Crystal; Symmetry; System; lab value; Method; Remark; Result
gallium iron nitride (GaFeN2); P-4m2; -; -; AM05; -; electronic density of states near the Fermi level (within about 0.4 eV) 0.656 states/eV per atom
ZrAuZn2; Fm-3m; (110) surface, 6.7 Å film; -; r2SCAN meta-GGA; -; γ_surf 1.30 J/m²
TaWCr2 intermetallic; Fm-3m; Fe-for-Cr substitution (Fe_Cr), substituted fraction x = 1/16; -; r2SCAN meta-GGA; -; substitution energy 0.18 eV
SrIn2Bi intermetallic; -; (100)-oriented film, approximately 10 Å thick, indexed in the ordered unit cell, with Al on the outermost In sites; -; HSE06 hybrid DFT; -; calculated energy band gap 0.00 eV
yttrium copper telluride (Y2Cu2Te); P-6m2; -; -; r²SCAN+SOC; -; electronic density of states near the Fermi level (within about 0.4 eV) 0.580 states/eV per atom
strontium copper germanide (SrCu3Ge2); C2/m; (100) facet, 14.2 Å thick; -; DFT (PBEsol); -; γ_surf 1.09 J/m²
Ti2Ru intermetallic; I4/mmm; (100) facet, 4.6 Å thick; -; r²SCAN+rVV10; -; workfunction 3.82 eV
gold bismuth oxide (AuBiO2); -; (001)-oriented film, approximately 12 Å thick, indexed in the ordered unit cell, with Y on the outermost Bi sites; -; r2SCAN meta-GGA; -; VBM depth below vacuum 4.51 eV
NiAs-type titanium(II) sulfide; -; -; -; TPSS; -; electronic density of states near the Fermi level (within about 0.4 eV) 0.596 states/eV per atom
CaFeO2Cl; C2/m; -; -; r²SCAN+rVV10; not the ground state; largest atomic spin magnetic moment 3.924 μ_B
Au4CuInSn6; R3; Li substituting for Au (site 1 of 4), 1 in 8; -; r2SCAN meta-GGA; -; "lattice parameter a 7.639 Å; c-axis lattice parameter 16.37 Å; average distance from the dopant site to its 8 nearest neighbors 2.815 Å; change in cell volume per atom -1.091 %"
CaZr4Zn5 intermetallic; P4/mmm; -; -; vdW-DF-C09; -; E_form -0.23 eV/atom
MnPt2Ni9 intermetallic; P-3m1; (0001) facet, 18.6 Å thick; -; DFT (PBEsol); -; magnetic moment per atom 0.83 μ_B/atom
iron cobalt nickel silicide (Fe2Co5Ni2Si); P4/mmm; -; -; BEEF-vdW; -; magnetic moment per atom 1.21 μ_B/atom
Cr2Rh3 intermetallic; I4/mmm; (001) facet, 9.1 Å thick; -; HISS; -; workfunction 4.36 eV
HfZr5In6 intermetallic; Immm; Ta-for-Zr substitution (Ta_Zr) (site 3 of 3), substituted fraction x = 1/15; -; DFT (PBEsol); -; electronic density of states near the Fermi level (within about 0.4 eV) 0.653 states/eV per atom
Sn3GeSi2; Cm; -; -; DFT (PBEsol); -; E_form 0.11 eV/atom
Ga3SiCN3; Pm; neutral C monovacancy (V_C), supercell size: 32 atoms; -; r2SCAN meta-GGA; -; "calculated max. energy gap near EF 1.651 eV; calculated energy of the lowest unoccupied state relative to the highest occupied state 0.519 eV"
sodium ruthenium bismuth oxide (NaRuBi2O6); P21/c; (001) facet, 4.0 Å thick; -; HSE06 hybrid DFT; not the ground state; VBM depth below vacuum 5.29 eV
MgHf2Ni4Al intermetallic; P-3m1; (10-10) facet, 3.6 Å thick; -; HSE06 hybrid DFT; -; electronic density of states near the Fermi level (within about 0.2 eV) 0.526 states/eV per atom
Ba2SeTe; Pmmn; (010) surface, 6.8 Å film; -; DFT-LDA; -; electron affinity (EA) 2.02 eV
NpH2; Fm-3m; (111) surface, 11.8 Å film; -; r2SCAN meta-GGA; not the ground state; magnetic moment per atom 1.31 μ_B/atom
α-quartz silicon dioxide; P3221; Nb-for-Si substitution (Nb_Si), substituted fraction x = 1/9; -; TASK; -; total magnetic moment per cell 0.997 μ_B
KLiSeO4; Imm2; -; -; HSE06 hybrid DFT; -; "density ρ 2.413 g/cm³; mean NN distance 1.906 Å; average distance d_avg from K to the 16 nearest atoms 3.388 Å"
LaAg2Zn intermetallic; R-3m; neutral Ag on the Zn site (Ag_Zn), supercell size: 32 atoms; -; r2SCAN meta-GGA; -; "mean outward relaxation of the nearest neighbours around the defect 0.056 Å; largest host-atom relaxation distance 0.056 Å"
WCo3 intermetallic; -; (100)-oriented film, film thickness ca. 8 Å, {0001} surface in the underlying hexagonal setting; -; DFT (PBEsol); -; calculated energy band gap 0.00 eV
rock-salt zinc(II) oxide(110) surface; -; 9.1 Å thick; ZnO (wurtzite, P63mc): electron affinity = 4.35 eV; LAK; -; electron affinity (EA) 4.82 eV
aluminum telluride (Al2Te5); I4/m; -; -; DFT (PBEsol); -; effective mass of electrons 0.50 m0
WVS3Se; Imm2; neutral W vacancy, 24-atom cell, from the pure elements; -; rVV10; -; ΔEf 5.24 eV
TaPtAl intermetallic; F-43m; (110) facet, 10.6 Å thick; -; HSE03; -; calculated energy band gap 0.00 eV
IrRuRh4Ni2Al8; Imm2; -; -; DFT (PBEsol); -; calculated energy band gap 0.00 eV
Y6Ir3Co2NiZn3; Imm2; -; -; r2SCAN meta-GGA; -; calculated energy band gap 0.00 eV